First-principles data

r2SCAN on HSE06 geometries predicts that the Sn$_{Si}$-F$_{i}$ associate in low quartz (silicon(IV) oxide) (charge 0, spin 1/2, about C1 symmetry, nucleus: F with 1 Sn at 2.02 Å and 1 O at 2.06 Å, part of the defect, 2.06 Å from the atom with the most spin) (remark: HSE06, which gave the structure, may spread the hole too far) has a Voronoi spin population of the atom of 0.272 electrons.

PBEsol on HSE06 geometries gives the Pt$_{Si}$-F$_{i}$ associate in diamond cubic elemental silicon [Fd$\bar{3}$m] (charge 0, spin 1/2, about Cs symmetry, nucleus: Si with 4 Si at 2.36 Å, 5.93 Å from the atom with the most spin, mean of 2 alike) (remark: not a gapped ground state in this method; sensitive to the k-mesh) a Voronoi spin population of the atom of 0.026 electrons.

PBEsol on HSE06 geometries predicts that interstitial O next to interstitial O in 4H-SiC [P63mc] (4H polytype, charge -1, spin 1/2, about C1 symmetry, nucleus: Si with 1 O at 1.81 Å and 4 C at 1.90 to 2.00 Å, 2.0 Å from the atom with the most spin) (remark: this charge is never the stable one) has a Voronoi spin population of the atom of 0.013 electrons.

DD-PBE0 on HSE06 geometries gives O on N's site next to a vacancy of N in β-Si3N4 [P63/m] (charge -1, spin 1/2, on the N site with 3 Si at a mean 1.73 Å and the N site with 3 Si at a mean 1.74 Å, about Cs symmetry, nucleus: Si with 3 N at 1.73 to 1.78 Å and 1 Si at 2.33 Å, 2.33 Å from the atom with the most spin, mean of 2 alike) a Voronoi spin population of the atom of 0.040 electrons.

PBEsol on HSE06 geometries gives the V$_{O}$-V$_{Si}$ associate in sinoite (disilicon dinitride oxide) (charge 0, spin 1, about C1 symmetry, nucleus: Si with 1 O at 1.62 Å and 3 N at 1.70 to 1.74 Å, 3.4 Å from the atom with the most spin) (remark: the ground state is unsure) a Voronoi spin population of the atom of 0.004 electrons.

PBEsol on HSE06 geometries predicts that Mg on Hf's site in monoclinic HfO2 [P21/c] (charge -1, spin 1/2, about C1 symmetry, nucleus: Hf with 7 O at 2.03 to 2.22 Å, 2.16 Å from the atom with the most spin) (remark: this charge is never the stable one) has a Voronoi spin population of the atom of -0.011 electrons.

HSE predicts that a vacancy of Ge next to interstitial F in zinc-blende SiGe [F-43m] (an ordered alloy, charge -1, spin 1, about Cs symmetry, nucleus: Si with 1 F at 1.63 Å and 3 Si at 2.34 Å, part of the defect, 4.12 Å from the atom with the most spin) has a Voronoi spin population of the atom of 0.001 electrons and a p-projected spin magnetization within the atom's PAW sphere of 0.001 electrons.